compound	space group	theory	remark	formation energy per atom [eV atom⁻¹]
MgNaPt4	#174	LAK	doubtful: it includes the strain energy of another functional's geometry	-0.39
Y6MoO12	R-3	PBEsol	doubtful: it includes the strain energy of another functional's geometry	-3.40